monoclinic ZrO₂, Sc–Nb complex (ScZr–NbZr), charge +1, spin 1/2, about C1 symmetry, nucleus: Zr with 7 O at 2.04 to 2.27 Å, 2.18 Å from the atom with the most spin
functional: PBEsol on HSE06 geometries
remark: a lower, rearranged state exists; the isotropic part lacks core polarization
anisotropic component (A∥ − A_iso)/2 of the ⁹¹Zr hyperfine tensor: 0.22 MHz